r²SCAN predicts that Ti2Co2SiGe (Pmc2_1) (4 + 4 superlattice) has a mean Ge–neighbor distance (9 nearest neighbors) of 2.512 angstrom.